Calculated properties

r2SCAN on r2SCAN+rVV10 geometries run on a-SiO2, reaction Si-O + H2O → Si-OH + H-O of one molecule with one Si-O bond, at one 1.62 Å bond picked as typical, with the attacked Si bonded to 4 O, and the leaving O to 2 Si at an angle of 128° to the bond (remark: barely checked against measurements; a learned potential made the glass; probably about 0.2 eV too low, to judge by coupled cluster on molecules) finished: energy of the activated complex relative to the free gas and the bare glass = 1.34 eV, ΔE‡ relative to the molecule's lowest minimum beside the bond = 1.53 eV
rev-vdW-DF2//r2SCAN+rVV10 run on bare ruthenium(0001), reaction HfCl4 → HfCl4* (between the inhibitors) at a full inhibitor layer of butanal (bound by butanal → C4H7O* + ½ H2; 3.8 per nm²), 1.57 nm² cell (remark: not checked against measurements; the inhibitors move aside, over an unknown barrier; the top may be a constrained point on the way into the layer) finished: ΔE‡ relative to the separated reactants = -0.26 eV, surface reaction barrier starting from the adsorbed state = 0.16 eV
optB88-vdW//r2SCAN+rVV10 run on amorphous Si3N4 surface with 4.3 NH2 nm⁻² and 4.3 NH nm⁻², reaction N-H* + HfCp(OMe)3 → N-Hf(C5H5)(OMe)2* + MeOH (HfCp(OMe)3 = (cyclopentadienyl)trimethoxohafnium) at a full inhibitor layer of acetic acid (bound by AcOH + NH2* → C2H3O2* + NH3; 4.3 per nm²), less one molecule per cell,, 1.16 nm² cell (remark: not checked against measurements; its edge-sharing tetrahedra may be unusually reactive; one patch of a glass that a learned potential made; the slab has a lower form) finished: ΔE‡ relative to the separated reactants = -0.18 eV, surface reaction barrier starting from the adsorbed state = 1.06 eV, transition-state destabilization by the inhibitor (positive if raised), inhibited minus uninhibited surface at their respective best sites = 0.45 eV, reaction energy with the products still adsorbed, referenced to the separated reactants = -0.28 eV, overall energy change of reaction from isolated reactants to isolated products = -0.22 eV
r2SCAN+rVV10 run on bare tungsten(110), reaction Hf(OtBu)4 → C16H35HfO4* + H* (by C-H scission; Hf(OtBu)4 = tetrakis(tert-butoxo)hafnium) at a full inhibitor layer of acetic acid (bound by AcOH → C2H3O2* + ½ H2; 7.4 per nm²), 1.48 nm² cell (remark: not checked against measurements; from a constrained structure, not a true saddle; the inhibitors move aside, over an unknown barrier) finished: ΔE‡ relative to the separated reactants = 4.55 eV, surface reaction barrier starting from the adsorbed state = 5.30 eV, transition-state destabilization by the inhibitor (positive if raised), inhibited minus uninhibited surface at their respective best sites = 7.46 eV
optB88-vdW//r2SCAN+rVV10 run on OH-terminated amorphous Al2O3 (7.2 OH nm⁻²), reaction O-[C10H23Si]* + MoCl5 → O-MoCl4* + [C10H23Si]Cl at a full inhibitor layer of (dimethylamino)dimethyl(octyl)silane (bound by SiMe2(nOct)(NMe2) + H* → SiC10H23* + C2H7N; 2.7 per nm²), less one molecule per cell,, 1.11 nm² cell (remark: not checked against measurements; an unconfirmed saddle; energies may be too low, as the slab itself rearranged; one patch of a glass that a learned potential made; the slab has a lower form) finished: ΔE‡ relative to the separated reactants = 0.03 eV, surface reaction barrier starting from the adsorbed state = 1.03 eV
optB88-vdW//r2SCAN+rVV10 run on amorphous HfO2 with 6.7 OH per nm², reaction O-H* + HfCp(NMe2)3 → O-Hf(C5H5)(NMe2)2* + HNMe2 (HfCp(NMe2)3 = (cyclopentadienyl)tris(dimethylamido)hafnium) at a full inhibitor layer of methanethiol (bound by MeSH + OH* → CH3S* + H2O; 3.3 per nm²), 1.19 nm² cell (remark: not checked against measurements; a spectator ligand has slipped on or left its metal; one patch of a glass that a learned potential made; the top may be a constrained point on the way into the layer) finished: ΔE‡ relative to the separated reactants = 0.51 eV, surface reaction barrier starting from the adsorbed state = 1.77 eV, transition-state destabilization by the inhibitor (positive if raised), inhibited minus uninhibited surface at their respective best sites = 2.24 eV